Compound	Space group	System	Functional	Net spin moment of the cell [μB]	Largest spin moment on one atom [μB]
CdZnO2	Cm	Mn substituting for Zn, under +3% of biaxial strain in the (10-10) plane (on the ordered crystal's own axes), 11.1% Mn	PBEsol+U	4.926	4.548